Calculated properties

tetragonal Ni2PtFe9 [P4/mmm], neutral Fe vacancy defect (next to 4 Fe and 4 Ni), 24-atom cell by DFT-PBEsol → density of states within about 0.4 eV of the Fermi level 1.015 states/eV per atom, spin polarisation near the Fermi level -39.62 %, net spin moment of the cell 47.86 μB, largest spin moment on one atom 2.729 μB
rhombohedral CrV2Ti2C5 [R3m], neutral Ti vacancy defect (site 2 of 2), 40-atom cell by DFT (r2SCAN) → density of states within about 0.4 eV of the Fermi level 0.416 states/eV per atom, spin polarisation near the Fermi level 24.13 %, net spin moment of the cell 6.887 μB, largest spin moment on one atom 1.758 μB
rhombohedral AuCoIr2La6 [R3] by hybrid DFT (HSE06) → density of states within about 0.4 eV of the Fermi level 0.639 states/eV per atom
orthorhombic Al2InNiIr2Ti3 [Amm2], neutral Ni-on-Ir antisite defect, 27-atom cell by rMS-RPBEl → density of states within about 0.4 eV of the Fermi level 0.461 states/eV per atom
beta1-AlCu3 [Fm-3m], vanadium dopant on a Cu site (next to 4 Al and 4 Cu), 1 in 24 by DFT (r2SCAN) → density of states within about 0.4 eV of the Fermi level 0.284 states/eV per atom, spin polarisation near the Fermi level -8.84 %, net spin moment of the cell 2.995 μB, largest spin moment on one atom 2.285 μB
rutile-type ruthenia, Sr dopant on a Ru site, 1 in 8 by DFT-PBEsol → density of states within about 0.4 eV of the Fermi level 0.586 states/eV per atom
Co2Pt3NiCu2 [P-1] by hybrid DFT (HSE06) → density of states within about 0.4 eV of the Fermi level 0.300 states/eV per atom, spin polarisation near the Fermi level -20.55 %, largest spin moment on one atom 2.257 μB
monoclinic Zn4Ba3Ge2 [C2/m] by SCAN+rVV10 → density of states within about 0.4 eV of the Fermi level 0.558 states/eV per atom
HfNbTi2O8 [Immm], neutral Hf-on-Ti antisite, 36-atom cell by r2SCAN+rVV10 → density of states within about 0.4 eV of the Fermi level 0.281 states/eV per atom, spin polarisation near the Fermi level 64.02 %, net spin moment of the cell 2.976 μB, largest spin moment on one atom 0.376 μB
tetragonal Al3Co3Ta2 [P-4m2], Cu dopant on a Co site (next to 4 Al, 4 Co and 4 Ta), 1 in 12 by DFT-PBEsol (remark: doubtful) → density of states within about 0.4 eV of the Fermi level 0.924 states/eV per atom, spin polarisation near the Fermi level -0.04 %, net spin moment of the cell 2.194 μB, largest spin moment on one atom 0.845 μB
cubic FeBaO3, In dopant on a Fe site, 1 in 8 by WC → density of states within about 0.4 eV of the Fermi level 0.205 states/eV per atom, spin polarisation near the Fermi level -8.27 %, net spin moment of the cell 25.61 μB, largest spin moment on one atom 3.070 μB
trigonal OsHfAs [P31m] by optB88-vdW → density of states within about 0.4 eV of the Fermi level 0.455 states/eV per atom
monoclinic FeCd4OTe2Se2 [C2] by TPSS (remark: doubtful: the run may have ended in a false, metastable or unconverged electronic or spin state) → density of states within about 0.4 eV of the Fermi level 0.222 states/eV per atom, spin polarisation near the Fermi level -85.90 %
Hf3PTe3 [P21/m], Se substituting for Te (4-fold site), 1 in 12 by DFT-PBEsol → density of states within about 0.4 eV of the Fermi level 0.364 states/eV per atom
hexagonal SnTi2 [P63/mmc] by vdW-DF-C09 → density of states within about 0.4 eV of the Fermi level 0.921 states/eV per atom
hexagonal AlAuNiZr [P-6m2], Li dopant on a Ni site, 1 in 8 by DFT-PBEsol → density of states within about 0.4 eV of the Fermi level 0.477 states/eV per atom
tetragonal SnFe2Ba3O9 [P4/mmm], Al dopant on a Fe site, 1 in 4 by DFT (r2SCAN) → density of states within about 0.4 eV of the Fermi level 0.115 states/eV per atom, spin polarisation near the Fermi level 8.23 %, net spin moment of the cell 11 μB, largest spin moment on one atom 3.591 μB
trigonal CV2 [P-3m1], Bi dopant on a vanadium site, 5.56% Bi by DFT (r2SCAN) → density of states within about 0.4 eV of the Fermi level 0.514 states/eV per atom
monoclinic GaLa [C2/c], Sn dopant on a Ga site, 1 in 14 by DFT-PBEsol → density of states within about 0.4 eV of the Fermi level 1.049 states/eV per atom
tetragonal Ga5InAg [P4/mmm], Mg dopant on an Ag site, 1 in 8 by optB88-vdW → density of states within about 0.4 eV of the Fermi level 0.395 states/eV per atom
tetragonal RuPdCaGe2 [I-4m2], In dopant on a Pd site, 1 in 5 by hybrid DFT (HSE06) → density of states within about 0.4 eV of the Fermi level 0.351 states/eV per atom
Ru3IrCu2Al6 [P4/mmm] by DFT (r2SCAN) → density of states within about 0.4 eV of the Fermi level 0.454 states/eV per atom
tetragonal Ni5Pt6Co [P4/mmm], neutral Ni vacancy defect (site 2 of 3), 48-atom cell by DFT (r2SCAN) → density of states within about 0.4 eV of the Fermi level 0.947 states/eV per atom, spin polarisation near the Fermi level -57.94 %, net spin moment of the cell 34.87 μB, largest spin moment on one atom 2.225 μB
orthorhombic Ru5V3 [Pbam], Mo dopant on a vanadium site (8-fold site), 1 in 12 by DFT-PBEsol → density of states within about 0.4 eV of the Fermi level 0.629 states/eV per atom